Computed values

Tl at the Σ5 (310)[001] symmetric tilt grain boundary in fcc Au, substituting for Au 1.4 Å from the boundary plane, one solute atom per 0.54 nm² | r²SCAN (remark: this method missed its lab check) | segregation energy relative to a substitutional site in bulk Au (negative = favorable segregation) -0.76 eV